Computed values

Crystal, Symmetry, Theory, Remark, Energy of mixing from SiS2 and ZrS2 in the P-3m1 structure [meV/atom]
monoclinic ZrSiS4, #10, r²SCAN+rVV10, -, 142.8
trigonal Zr3SiS8, #164, DFT-LDA, doubtful: it includes the strain energy of another functional's geometry, 90.70
trigonal ZrSi3S8, #164, rVV10, doubtful: the cell and its end members may not have kept one structure, 114.9